Relaxed structures from a DFT study of Ni on Cd's site in CdTe (F-43m)

They can include metastable forms and reference structures, such as a clean host or a free molecule. Learned potentials proposed many of the starting structures, and made any amorphous part.

A periodic cell (Cd107NiTe108, charge -1, net moment 1 μB), relaxed in HSE06:
216
Lattice="0 0 19.6721 0 19.6724 0 -19.6724 0 0" pbc="T T T"
Cd -13.139 -0.001 0
Cd -6.535 0.002 -0.002
Cd -9.837 3.273 0.001
Cd -13.133 6.54 0.006
Cd -0.001 6.534 0.001
Cd -16.399 9.836 0.001
Cd -9.834 9.838 0.001
Cd -3.273 9.836 0
Cd -6.534 13.139 0.005
Cd 0.001 13.137 -0.002
Cd -9.836 16.4 0
Cd -3.193 16.48 0.037
Cd -16.469 3.204 0.058
Te -1.488 18.184 1.488
Te -18.155 1.519 1.553
Te -11.481 1.637 1.638
Te -4.902 1.639 1.637
Te -14.778 4.894 1.631
Te -8.194 4.915 1.64
Te -1.638 4.903 1.639
Te -18.035 8.191 1.638
Te -11.48 8.192 1.635
Te -4.915 8.195 1.639
Te -14.757 11.478 1.64
Te -8.187 11.485 1.633
Te -1.637 11.481 1.637
Te -18.033 14.77 1.637
Te -11.478 14.757 1.639
Te -4.883 14.789 1.621
Te -14.771 18.034 1.639
Te -8.191 18.036 1.637
Cd -16.448 0.042 3.223
Cd -19.631 3.226 3.224
Cd -0.038 16.479 3.193
Cd -3.193 19.636 3.193
Cd -9.836 0 3.272
Cd -13.127 3.277 3.277
Cd -6.544 3.267 3.268
Cd -16.396 6.546 3.277
Cd -3.268 6.544 3.268
Cd -9.836 6.555 3.275
Cd -13.117 9.837 3.275
Cd -6.552 9.841 3.274
Cd 0 9.837 3.273
Cd -16.406 13.129 3.268
Cd -9.832 13.121 3.273
Cd -3.272 13.137 3.271
Cd -13.129 16.405 3.267
Cd -6.536 16.401 3.271
Te -14.769 1.632 4.905
Te -8.194 1.638 4.915
Te -1.637 1.64 4.903
Te -18.04 4.904 4.905
Te -11.477 4.916 4.916
Te -4.917 4.917 4.917
Te -14.756 8.195 4.916
Te -8.195 8.199 4.915
Te -1.639 8.195 4.916
Te -18.034 11.478 4.915
Te -11.473 11.478 4.915
Te -4.911 11.484 4.911
Te -14.756 14.756 4.917
Te -8.188 14.762 4.91
Te -1.621 14.789 4.883
Te -18.033 18.036 4.903
Te -11.478 18.033 4.915
Te -4.883 18.052 4.883
Cd -13.127 0.003 6.545
Cd 0.001 0.002 6.535
Cd -16.396 3.277 6.547
Cd -3.269 3.267 6.544
Cd -19.67 6.546 6.546
Cd -0.005 13.139 6.533
Cd -16.406 16.404 6.543
Cd -3.272 16.401 6.535
Cd -6.534 19.668 6.533
Cd -9.836 3.274 6.555
Cd -13.118 6.555 6.556
Cd -6.554 6.555 6.553
Cd -16.398 9.836 6.555
Cd -9.835 9.838 6.554
Cd -3.275 9.841 6.552
Cd -13.117 13.119 6.553
Cd -6.552 13.121 6.552
Cd -9.832 16.399 6.551
Te -18.034 1.638 8.194
Te -11.48 1.636 8.195
Te -4.915 1.638 8.195
Te -14.756 4.916 8.198
Te -8.196 4.917 8.196
Te -1.64 4.915 8.195
Te -18.036 8.193 8.195
Te -11.475 8.197 8.196
Te -4.915 8.199 8.195
Te -14.755 11.476 8.196
Te -8.194 11.478 8.194
Te -1.633 11.485 8.187
Te -18.034 14.757 8.194
Te -11.473 14.758 8.194
Te -4.911 14.762 8.188
Te -14.757 18.033 8.194
Te -8.187 18.039 8.187
Te -1.637 18.036 8.191
Cd -16.399 -0.001 9.837
Cd -9.834 -0.002 9.834
Cd -3.273 0 9.836
Cd -13.121 3.273 9.84
Cd -6.555 3.274 9.836
Cd -0.001 3.273 9.837
Cd -16.399 6.552 9.84
Cd -9.837 6.555 9.837
Cd -3.276 6.555 9.836
Cd -13.118 9.836 9.837
Cd -6.555 9.837 9.835
Cd -0.002 9.838 9.834
Cd -16.398 13.118 9.836
Cd -9.835 13.118 9.835
Cd -3.275 13.121 9.832
Cd -13.117 16.398 9.835
Cd -6.552 16.399 9.832
Cd -0.001 16.4 9.836
Te -14.761 1.638 11.483
Te -8.195 1.636 11.48
Te -1.638 1.637 11.481
Te -18.034 4.911 11.483
Te -11.477 4.915 11.478
Te -4.916 4.916 11.477
Te -14.756 8.195 11.478
Te -8.196 8.197 11.476
Te -1.635 8.192 11.48
Te -18.036 11.477 11.479
Te -11.475 11.476 11.475
Te -4.915 11.477 11.473
Te -14.756 14.756 11.477
Te -8.195 14.757 11.473
Te -1.639 14.757 11.477
Te -18.035 18.034 11.481
Te -11.48 18.037 11.48
Te -4.915 18.033 11.478
Cd -6.545 0.003 13.127
Cd -0.001 -0.001 13.138
Cd -16.412 3.261 13.138
Cd -9.84 3.273 13.121
Cd -3.277 3.276 13.127
Cd -0.006 6.54 13.132
Cd -13.122 6.551 13.121
Cd -6.556 6.555 13.118
Cd -16.399 9.833 13.12
Cd -9.837 9.835 13.117
Cd -3.276 9.836 13.117
Cd -19.67 13.126 13.126
Cd -13.118 13.117 13.117
Cd -6.554 13.119 13.117
Cd -16.396 16.396 13.127
Cd -9.836 16.398 13.117
Cd -3.268 16.405 13.128
Cd -13.133 19.667 13.132
Te -18.041 1.631 14.782
Te -11.483 1.638 14.761
Te -4.904 1.631 14.77
Te -14.759 4.912 14.76
Te -8.197 4.915 14.757
Te -1.63 4.894 14.778
Te -18.034 8.19 14.761
Te -11.477 8.194 14.757
Te -4.916 8.195 14.756
Te -14.756 11.475 14.756
Te -8.196 11.476 14.755
Te -1.64 11.477 14.757
Te -18.04 14.767 14.768
Te -11.477 14.756 14.756
Te -4.917 14.755 14.756
Te -14.778 18.042 14.778
Te -8.194 18.033 14.758
Te -1.638 18.033 14.77
Cd -9.837 -0.001 16.399
Cd -3.222 0.042 16.448
Cd -13.139 3.261 16.411
Cd -6.547 3.276 16.396
Cd -16.412 6.534 16.411
Cd -3.277 6.545 16.396
Cd -9.84 6.551 16.399
Cd -13.121 9.833 16.399
Cd -6.555 9.836 16.398
Cd -0.001 9.835 16.399
Cd -16.396 13.125 16.395
Cd -9.836 13.118 16.398
Cd -3.269 13.129 16.405
Cd -19.631 16.448 16.446
Cd -13.127 16.395 16.395
Cd -6.543 16.404 16.405
Cd -0.058 3.204 16.468
Cd -16.469 19.614 16.468
Te -14.783 1.631 18.041
Te -8.193 1.638 18.034
Te -18.041 4.89 18.041
Te -11.483 4.911 18.034
Te -4.904 4.903 18.041
Te -14.761 8.19 18.034
Te -8.195 8.192 18.036
Te -1.638 8.191 18.035
Te -18.034 11.478 18.034
Te -11.48 11.477 18.036
Te -4.915 11.478 18.034
Te -14.769 14.768 18.04
Te -8.194 14.757 18.034
Te -1.637 14.769 18.032
Te -11.481 18.034 18.035
Te -4.902 18.035 18.033
Te -1.55 1.517 18.155
Te -18.155 18.12 18.153
Ni -19.619 0.052 19.62
Cd -3.222 3.224 19.631
Cd -16.448 16.449 19.63
Cd -6.546 6.545 19.669
Cd -13.127 13.127 19.669

A periodic cell (Cd107NiTe108, net moment 2 μB), relaxed in HSE06:
216
Lattice="0 0 19.6721 0 19.6724 0 -19.6724 0 0" pbc="T T T"
Cd -13.113 -0.002 0.002
Cd -16.458 3.209 0.008
Cd -9.836 3.278 0
Cd -13.139 6.533 0.005
Cd -16.396 9.835 0.001
Cd -9.841 9.841 0.003
Cd -3.278 9.836 0
Cd -13.132 13.132 -0.002
Cd -6.533 13.139 0.005
Cd 0.002 13.113 0.002
Cd -16.427 16.427 0.016
Cd -9.835 16.396 0.001
Cd -3.21 16.458 0.009
Te -18.146 1.473 1.527
Te -1.472 18.145 1.528
Te -11.475 1.639 1.64
Te -4.907 1.635 1.633
Te -14.796 4.877 1.623
Te -8.192 4.914 1.639
Te -1.635 4.907 1.633
Te -18.034 8.193 1.638
Te -11.485 8.184 1.632
Te -4.914 8.192 1.639
Te -14.752 11.473 1.639
Te -8.184 11.485 1.632
Te -1.639 11.475 1.64
Te -18.028 14.743 1.645
Te -11.473 14.753 1.639
Te -4.877 14.796 1.624
Te -14.743 18.028 1.644
Te -8.193 18.034 1.638
Cd -19.664 3.21 3.214
Cd -19.656 16.427 3.245
Cd -16.427 19.656 3.245
Cd -3.21 19.664 3.214
Cd -9.835 -0.001 3.277
Cd -13.129 3.274 3.272
Cd -6.55 3.273 3.275
Cd -16.399 6.543 3.273
Cd -3.272 6.55 3.275
Cd -9.838 6.554 3.274
Cd -13.114 9.83 3.276
Cd -6.554 9.838 3.274
Cd 0.001 9.835 3.277
Cd -16.388 13.108 3.284
Cd -9.83 13.114 3.276
Cd -3.274 13.129 3.272
Cd -13.108 16.388 3.284
Cd -6.543 16.4 3.273
Te -14.783 1.626 4.89
Te -8.192 1.637 4.915
Te -1.632 1.632 4.913
Te -18.049 4.877 4.876
Te -11.483 4.911 4.91
Te -4.915 4.916 4.916
Te -14.761 8.188 4.911
Te -8.197 8.197 4.912
Te -1.637 8.192 4.915
Te -18.034 11.473 4.92
Te -11.474 11.474 4.915
Te -4.911 11.483 4.91
Te -14.75 14.75 4.922
Te -8.188 14.761 4.911
Te -1.626 14.783 4.89
Te -18.028 18.028 4.929
Te -11.473 18.034 4.92
Te -4.876 18.049 4.876
Cd -13.132 0.002 6.54
Cd -16.401 3.274 6.544
Cd -19.667 6.533 6.533
Cd -0.002 13.132 6.54
Cd -3.274 16.401 6.544
Cd -6.533 19.667 6.533
Cd 0.002 -0.002 6.559
Cd -9.839 3.275 6.552
Cd -3.274 3.275 6.55
Cd -13.118 6.553 6.554
Cd -6.557 6.557 6.553
Cd -16.396 9.83 6.558
Cd -9.835 9.835 6.556
Cd -3.275 9.84 6.552
Cd -13.111 13.111 6.561
Cd -6.553 13.118 6.554
Cd -16.388 16.388 6.564
Cd -9.83 16.396 6.558
Te -18.032 1.639 8.197
Te -11.485 1.634 8.187
Te -4.915 1.637 8.192
Te -14.762 4.911 8.189
Te -8.2 4.917 8.192
Te -1.637 4.915 8.192
Te -18.041 8.184 8.188
Te -11.479 8.195 8.194
Te -4.917 8.2 8.192
Te -14.758 11.474 8.199
Te -8.195 11.479 8.194
Te -1.634 11.485 8.187
Te -18.034 14.753 8.199
Te -11.474 14.758 8.199
Te -4.911 14.762 8.189
Te -14.752 18.034 8.199
Te -8.184 18.041 8.188
Te -1.639 18.032 8.197
Cd -16.395 -0.001 9.837
Cd -3.278 0 9.836
Cd -13.12 3.275 9.833
Cd -6.56 3.276 9.83
Cd 0 3.278 9.836
Cd -16.398 6.554 9.834
Cd -9.838 6.557 9.834
Cd -3.276 6.56 9.83
Cd -19.67 9.841 9.831
Cd -13.117 9.835 9.837
Cd -6.557 9.839 9.834
Cd -16.396 13.114 9.843
Cd -9.835 13.117 9.837
Cd -3.274 13.12 9.833
Cd -13.114 16.396 9.843
Cd -6.554 16.398 9.834
Cd 0.001 16.396 9.837
Cd -9.841 19.67 9.831
Te -14.758 1.637 11.48
Te -8.198 1.637 11.474
Te -1.64 1.641 11.475
Te -18.034 4.914 11.48
Te -11.481 4.917 11.473
Te -4.92 4.92 11.47
Te -14.76 8.197 11.475
Te -8.199 8.199 11.473
Te -1.637 8.198 11.474
Te -18.041 11.485 11.488
Te -11.479 11.479 11.477
Te -4.917 11.481 11.473
Te -14.761 14.761 11.484
Te -8.197 14.76 11.476
Te -1.637 14.758 11.48
Te -18.034 18.034 11.479
Te -11.485 18.041 11.488
Te -4.914 18.034 11.48
Cd -6.554 0.003 13.118
Cd -0.003 0.002 13.116
Cd -16.398 3.273 13.123
Cd -9.842 3.276 13.112
Cd -3.282 3.282 13.111
Cd -13.119 6.557 13.115
Cd -6.559 6.559 13.113
Cd -0.003 6.554 13.118
Cd -16.398 9.838 13.118
Cd -9.838 9.838 13.116
Cd -3.276 9.842 13.113
Cd -19.667 13.139 13.139
Cd -13.118 13.118 13.119
Cd -6.557 13.119 13.115
Cd -16.4 16.4 13.13
Cd -9.838 16.398 13.118
Cd -3.273 16.398 13.123
Cd -13.139 19.667 13.139
Te -18.04 1.634 14.765
Te -11.48 1.637 14.757
Te -4.913 1.643 14.759
Te -14.757 4.915 14.757
Te -8.202 4.92 14.752
Te -1.643 4.913 14.759
Te -18.034 8.192 14.758
Te -11.481 8.2 14.755
Te -4.92 8.202 14.752
Te -14.762 11.483 14.761
Te -8.2 11.481 14.755
Te -1.637 11.48 14.757
Te -18.049 14.796 14.796
Te -11.483 14.762 14.761
Te -4.915 14.757 14.757
Te -14.796 18.049 14.796
Te -8.192 18.034 14.758
Te -1.634 18.04 14.765
Cd -9.836 0 16.394
Cd -3.269 0.011 16.403
Cd -13.122 3.274 16.398
Cd -6.561 3.282 16.39
Cd -0.011 3.269 16.403
Cd -16.398 6.549 16.399
Cd -9.842 6.56 16.396
Cd -3.282 6.561 16.39
Cd -13.12 9.839 16.398
Cd -6.56 9.842 16.396
Cd 0 9.836 16.394
Cd -16.401 13.129 16.398
Cd -9.839 13.12 16.398
Cd -3.274 13.122 16.398
Cd -13.129 16.401 16.398
Cd -6.549 16.398 16.4
Cd -19.664 16.458 16.462
Cd -16.458 19.664 16.463
Te -14.76 1.632 18.04
Te -8.197 1.641 18.032
Te -18.04 4.907 18.038
Te -11.48 4.915 18.035
Te -4.913 4.913 18.029
Te -14.758 8.192 18.035
Te -8.198 8.198 18.035
Te -1.64 8.197 18.032
Te -18.032 11.475 18.033
Te -11.485 11.485 18.038
Te -4.915 11.48 18.035
Te -14.783 14.783 18.046
Te -8.192 14.758 18.035
Te -1.632 14.76 18.04
Te -11.475 18.032 18.033
Te -4.907 18.04 18.038
Te -1.591 1.592 18.08
Te -18.145 18.145 18.199
Ni -0.059 0.058 19.614
Cd -6.556 0.003 19.67
Cd -3.269 3.269 19.661
Cd -6.555 6.555 19.67
Cd -0.003 6.556 19.67

A periodic cell (Cd107NiTe108, charge -1, net moment 1 μB), relaxed in HSE06:
216
Lattice="0 0 19.6721 0 19.6724 0 -19.6724 0 0" pbc="T T T"
Cd -13.14 0 0
Cd -9.839 3.274 0
Cd -13.135 6.541 0.005
Cd -0.003 6.535 0
Cd -16.401 9.836 0
Cd -9.835 9.839 0.001
Cd -3.275 9.837 -0.001
Cd -6.535 13.14 0.004
Cd -9.838 16.401 -0.001
Cd -3.194 16.481 0.036
Cd -16.471 3.205 0.057
Te -1.489 18.186 1.487
Te -18.157 1.52 1.552
Te -11.483 1.638 1.637
Te -4.904 1.64 1.636
Te -14.78 4.895 1.63
Te -8.196 4.915 1.639
Te -1.64 4.903 1.639
Te -18.036 8.192 1.638
Te -11.482 8.193 1.634
Te -4.917 8.195 1.639
Te -14.759 11.479 1.639
Te -8.188 11.486 1.633
Te -1.638 11.481 1.636
Te -18.035 14.77 1.636
Te -11.479 14.758 1.638
Te -4.884 14.791 1.62
Te -14.772 18.035 1.638
Te -8.193 18.036 1.636
Cd -16.45 0.042 3.222
Cd -19.632 3.227 3.224
Cd -0.039 16.481 3.192
Cd -3.194 19.636 3.192
Cd -9.838 0.001 3.271
Cd -13.129 3.278 3.276
Cd -6.545 3.268 3.268
Cd -16.397 6.546 3.276
Cd -3.269 6.545 3.267
Cd -9.837 6.556 3.274
Cd -13.119 9.838 3.274
Cd -6.553 9.841 3.273
Cd -0.002 9.837 3.272
Cd -16.408 13.13 3.267
Cd -9.834 13.122 3.273
Cd -3.273 13.137 3.27
Cd -13.13 16.405 3.267
Cd -6.537 16.402 3.271
Te -14.771 1.633 4.904
Te -8.196 1.639 4.915
Te -1.638 1.641 4.903
Te -18.041 4.905 4.905
Te -11.478 4.917 4.915
Te -4.918 4.918 4.916
Te -14.757 8.196 4.915
Te -8.196 8.2 4.914
Te -1.641 8.196 4.915
Te -18.035 11.479 4.915
Te -11.475 11.479 4.914
Te -4.912 11.485 4.91
Te -14.758 14.757 4.916
Te -8.19 14.763 4.91
Te -1.623 14.79 4.882
Te -18.035 18.037 4.902
Te -11.479 18.034 4.914
Te -4.884 18.053 4.882
Cd -13.129 0.005 6.545
Cd -0.001 0.003 6.535
Cd -16.397 3.278 6.547
Cd -3.27 3.268 6.543
Cd 0.001 6.547 6.545
Cd -0.007 13.14 6.532
Cd -16.408 16.406 6.542
Cd -3.273 16.402 6.535
Cd -6.535 19.668 6.532
Cd -9.838 3.275 6.554
Cd -13.119 6.556 6.555
Cd -6.555 6.556 6.553
Cd -16.4 9.837 6.554
Cd -9.837 9.838 6.554
Cd -3.276 9.842 6.551
Cd -13.119 13.12 6.552
Cd -6.554 13.121 6.551
Cd -9.834 16.4 6.55
Te -18.036 1.639 8.193
Te -11.481 1.637 8.195
Te -4.917 1.639 8.194
Te -14.758 4.917 8.197
Te -8.198 4.918 8.196
Te -1.641 4.916 8.194
Te -18.037 8.194 8.195
Te -11.477 8.198 8.196
Te -4.916 8.2 8.194
Te -14.756 11.477 8.195
Te -8.195 11.479 8.193
Te -1.635 11.486 8.186
Te -18.035 14.758 8.193
Te -11.475 14.759 8.194
Te -4.912 14.762 8.187
Te -14.759 18.034 8.194
Te -8.188 18.04 8.186
Te -1.638 18.036 8.191
Cd -16.401 0 9.836
Cd -9.836 -0.001 9.833
Cd -3.275 0.001 9.835
Cd -13.122 3.274 9.839
Cd -6.557 3.275 9.836
Cd -0.002 3.274 9.836
Cd -16.401 6.553 9.839
Cd -9.839 6.555 9.836
Cd -3.277 6.556 9.835
Cd -13.12 9.836 9.836
Cd -6.557 9.838 9.834
Cd -0.004 9.839 9.833
Cd -16.4 13.118 9.835
Cd -9.837 13.119 9.834
Cd -3.276 13.121 9.831
Cd -13.119 16.399 9.835
Cd -6.553 16.399 9.831
Cd -0.002 16.4 9.835
Te -14.762 1.639 11.482
Te -8.196 1.637 11.48
Te -1.639 1.638 11.48
Te -18.036 4.912 11.482
Te -11.479 4.916 11.477
Te -4.917 4.917 11.477
Te -14.758 8.195 11.477
Te -8.198 8.197 11.475
Te -1.636 8.193 11.48
Te -18.037 11.478 11.479
Te -11.477 11.477 11.475
Te -4.916 11.478 11.473
Te -14.757 14.757 11.476
Te -8.196 14.758 11.473
Te -1.641 14.758 11.476
Te -18.036 18.035 11.48
Te -11.482 18.038 11.48
Te -4.917 18.034 11.477
Cd -6.547 0.004 13.127
Cd -0.003 0 13.137
Cd -16.413 3.261 13.138
Cd -9.841 3.274 13.12
Cd -3.278 3.277 13.126
Cd -0.008 6.541 13.132
Cd -13.123 6.551 13.121
Cd -6.558 6.556 13.117
Cd -16.401 9.833 13.12
Cd -9.839 9.836 13.117
Cd -3.277 9.837 13.116
Cd -13.119 13.117 13.116
Cd -6.555 13.12 13.116
Cd 0.001 13.127 13.125
Cd -16.397 16.396 13.126
Cd -9.837 16.399 13.116
Cd -3.269 16.405 13.128
Cd -13.134 19.667 13.131
Te -18.043 1.632 14.782
Te -11.484 1.639 14.76
Te -4.905 1.632 14.769
Te -14.761 4.913 14.759
Te -8.198 4.916 14.757
Te -1.632 4.895 14.778
Te -18.036 8.19 14.76
Te -11.479 8.195 14.756
Te -4.917 8.196 14.756
Te -14.758 11.475 14.756
Te -8.198 11.477 14.755
Te -1.641 11.478 14.757
Te -18.041 14.767 14.767
Te -11.478 14.757 14.755
Te -4.918 14.756 14.755
Te -14.78 18.042 14.777
Te -8.196 18.034 14.757
Te -1.64 18.034 14.769
Cd -9.839 0 16.398
Cd -3.224 0.042 16.447
Cd -13.14 3.262 16.41
Cd -6.548 3.277 16.395
Cd -16.413 6.535 16.411
Cd -3.279 6.546 16.395
Cd -9.841 6.552 16.399
Cd -13.122 9.834 16.398
Cd -6.557 9.837 16.397
Cd -0.002 9.836 16.398
Cd -16.397 13.126 16.395
Cd -9.838 13.118 16.397
Cd -3.27 13.13 16.404
Cd -19.632 16.448 16.445
Cd -13.129 16.396 16.395
Cd -6.545 16.405 16.405
Cd -0.06 3.205 16.468
Cd -16.471 19.616 16.468
Te -14.784 1.632 18.04
Te -8.195 1.639 18.034
Te -18.043 4.891 18.04
Te -11.484 4.912 18.034
Te -4.905 4.903 18.04
Te -14.762 8.191 18.033
Te -8.196 8.193 18.035
Te -1.639 8.192 18.034
Te -18.036 11.479 18.033
Te -11.481 11.478 18.035
Te -4.917 11.479 18.033
Te -14.771 14.769 18.04
Te -8.196 14.758 18.033
Te -1.638 14.77 18.032
Te -11.483 18.035 18.034
Te -4.904 18.036 18.032
Te -1.551 1.517 18.155
Te -18.157 18.12 18.152
Ni -19.619 0.053 19.619
Cd -3.224 3.225 19.63
Cd -16.45 16.45 19.631
Cd -6.536 0.002 19.67
Cd -6.547 6.546 19.668
Cd -13.129 13.128 19.668
Cd -0.001 13.138 19.67
